First-principles data

We ran DFT-PBEsol on Ta2NbC3 (I4/mmm) and found that its product of resistivity and electron mean free path in the ab plane is 6.850 10⁻¹⁶ Ω m², its ρ × λ parallel to the c axis is 20.76 10⁻¹⁶ Ω m², its Hill-averaged Poisson ratio is 0.214, its longitudinal acoustic velocity (polycrystalline average) is 7.263 km/s, its transverse sound velocity v_t of the polycrystalline aggregate is 4.382 km/s and its θ_D^el is 649.2 K.
When fcc Ir (+3% (001) biaxial strain, out-of-plane dimension fixed) is calculated with DFT (r2SCAN), the product of resistivity and electron mean free path in the ab plane is 3.800 10⁻¹⁶ Ω m², the ρ × λ parallel to the c axis is 4.070 10⁻¹⁶ Ω m², the E(ε) − E(0) is 63.93 meV per atom and the ⟨σ_∥⟩ (tension positive) is 22.30 GPa.